Simulation summary

compound  symmetry  case  theory  remark  net moment [μB/atom]
B2 NiMn  Pm-3m  at 8 GPa  revPBE  -  2.1
TiAu  Pm-3m  on the lattice of TiPt  WC  doubtful  0.3
Co-Cu-Sn-Bi compound CoCuSnBi  #156  cell parameters taken from AuCuSnBi  rSCAN  -  0.3
manganese vanadium sulfide (MnVS4)  #187  -  PBE+D3(BJ)  -  0.2
AuMn2TiO4  Pmmm  -  DFT (LDA)  -  1.2
europium nickel phosphide (Eu2NiP3)  #62  -  PBE+U  -  2.3
titanium hafnium niobium oxide (TiHf2NbO8)  #47  biaxial ε_∥ = +1.2%, (100) plane  DFT (PBEsol)  -  0.0
Mn3Co3B4O12  #146  -  DFT (r2SCAN)  -  0.3
BaMn2As2  I4/mmm  spins alternating (100) planes  AM05  -  0.0
Fe-Pt-Co compound FePtCo6  #123  -  DFT (PBEsol)  -  1.6
iron nickel boride (FeNi3B3)  #9  biaxial ε_∥ = +1.6%, (001) plane  DFT (PBE)  -  0.2
Co-Pd-Ni compound Co3Pd5Ni2  #156  +3% uniaxial deformation along [11-20]  DFT (PBE)  -  0.8